Calculated properties

Q: What does PBE give for Ta<sub>3</sub>NbCo<sub>8</sub> (R3m, #160) (FM)?
A: The total magnetic moment per atom is 0.19 Bohr magnetons per atom.

Task: estimate the r2SCAN result for a free-standing 2D crystal of germanium(II) sulfide (GeS).
Answer: E<sub>vac</sub> − E<sub>CBM</sub> 3.30 eV